{"compound": "SiGe", "space_group": "Pmma, no. 51", "system": "at 1.5 GPa", "method": "PBEsol", "frequency of the lowest Γ-point optical mode (negative values denote imaginary frequencies) [1/cm]": 88.95}